the reactant complex of the gas-phase protolysis TaBr5 + N2H4 → Ta(NH2NH)Br4 + HBr, singlet by ωB97X-D3(BJ) -> Ta–Br distance (bond broken in the reaction) 2.48 angstrom, Ta-Br MBO (bond broken on reaction) 1.09, H–N distance (bond broken in the reaction) 1.02 angstrom, H-N MBO (bond broken on reaction) 0.98, distance between the Ta and N atoms that become bonded in the reaction 2.34 angstrom, Mayer bond order of the Ta–N bond formed in the reaction 0.55
H + TaBr<sub>5</sub> → HBr + TaBr<sub>4</sub> (abstraction, gas phase) by ωB97X-D3(BJ) -> d(Ta-Br) for the reacting bond of reactant 1 2.46 angstrom, Mayer bond index for the Ta-Br bond that reacts in the first reactant 1.15, q<sub>Hirshfeld</sub>(Ta) in the first reactant 0.48 e
the gas-phase ligand exchange TaBr5 + AlH3 → TaHBr4 + AlH2Br by ωB97X-D3(BJ) -> d(Ta-Br) for the reacting bond of reactant 1 2.46 angstrom, Mayer bond index for the Ta-Br bond that reacts in the first reactant 1.15, q<sub>Hirshfeld</sub>(Ta) in the first reactant 0.48 e, Al–H interatomic distance for the bond undergoing reaction in the second reactant 1.59 angstrom, Mayer bond index for the Al-H bond that reacts in the second reactant 0.95, Hirshfeld atomic charge q(Al) in the second reactant 0.49 e
vapor-phase ligand metathesis of TaBr<sub>5</sub> with AlI<sub>3</sub> giving TaBr<sub>4</sub>I and AlBrI<sub>2</sub> by ωB97X-D3(BJ) -> d(Ta-Br) for the reacting bond of reactant 1 2.46 angstrom, Mayer bond index for the Ta-Br bond that reacts in the first reactant 1.15, q<sub>Hirshfeld</sub>(Ta) in the first reactant 0.48 e, Al–I interatomic distance for the bond undergoing reaction in the second reactant 2.43 angstrom, Mayer bond index for the Al-I bond that reacts in the second reactant 1.29, Hirshfeld atomic charge q(Al) in the second reactant 0.35 e
an intermediate of the gas-phase ligand exchange TaBr5 + AlCl3 → TaBr4Cl + AlBrCl2, singlet, with both the old and the new bonds by ωB97X-D3(BJ) -> Ta–Br distance (bond broken in the reaction) 2.71 angstrom, Ta-Br MBO (bond broken on reaction) 0.56, Al–Cl distance (bond broken in the reaction) 2.22 angstrom, Al-Cl MBO (bond broken on reaction) 0.75, distance between the Ta and Cl atoms that become bonded in the reaction 2.58 angstrom, Mayer bond order of the Ta–Cl bond formed in the reaction 0.53
silyl-transfer reaction TaBr<sub>5</sub> + SiHCl<sub>3</sub> → Ta(SiCl<sub>3</sub>)Br<sub>4</sub> + HBr in the gas phase by ωB97X-D3(BJ) -> d(Ta-Br) for the reacting bond of reactant 1 2.46 angstrom, Mayer bond index for the Ta-Br bond that reacts in the first reactant 1.15, q<sub>Hirshfeld</sub>(Ta) in the first reactant 0.48 e, H–Si interatomic distance for the bond undergoing reaction in the second reactant 1.47 angstrom, Mayer bond index for the H-Si bond that reacts in the second reactant 0.94
gas-phase reaction between TaBr<sub>5</sub> and SiH<sub>2</sub> yielding the insertion product Ta(SiH<sub>2</sub>Br)Br<sub>4</sub> by ωB97X-D3(BJ) -> d(Ta-Br) for the reacting bond of reactant 1 2.46 angstrom, Mayer bond index for the Ta-Br bond that reacts in the first reactant 1.15, q<sub>Hirshfeld</sub>(Ta) in the first reactant 0.48 e
gaseous TaBr2⁺, triplet, cation of: tantalum dibromide by ωB97X-D3(BJ) -> distance between the central Ta atom and a coordinating Br atom 2.336 angstrom, Br–Ta–Br angle 121 °
pre-reaction complex of the gas-phase ligand exchange TaBr<sub>5</sub> + AlH(CH<sub>3</sub>)<sub>2</sub> → TaHBr<sub>4</sub> + Al(CH<sub>3</sub>)<sub>2</sub>Br, spin multiplicity 1 by ωB97X-D3(BJ) -> Ta–Br distance (bond broken in the reaction) 2.68 angstrom, Ta-Br MBO (bond broken on reaction) 0.61, Al–H distance (bond broken in the reaction) 1.58 angstrom, Al-H MBO (bond broken on reaction) 0.98, distance between the Ta and H atoms that become bonded in the reaction 4.06 angstrom, Mayer bond order of the Ta–H bond formed in the reaction 0.00
transition structure for forming TaBr<sub>4</sub> and CH<sub>3</sub>Br from TaBr<sub>5</sub> and CH<sub>3</sub> by gas-phase abstraction, doublet PES by ωB97X-D3(BJ) -> length of the breaking Ta–Br bond 2.47 angstrom, Ta–Br Mayer BO (bond being broken) 1.08, forming C–Br bond length 2.51 angstrom, MBO(C···Br) for the bond being formed 0.32
gas-phase pre-insertion complex of TaBr<sub>5</sub> and SiF<sub>2</sub> leading to Ta(SiBrF<sub>2</sub>)Br<sub>4</sub>, spin multiplicity 1 by ωB97X-D3(BJ) -> Ta–Br distance (bond broken in the reaction) 2.62 angstrom, Ta-Br MBO (bond broken on reaction) 0.70, distance between the Ta and Si atoms that become bonded in the reaction 3.40 angstrom, Mayer bond order of the Ta–Si bond formed in the reaction 0.03, distance between the Si and Br atoms that become bonded in the reaction 2.62 angstrom, Mayer bond order of the Si–Br bond formed in the reaction 0.51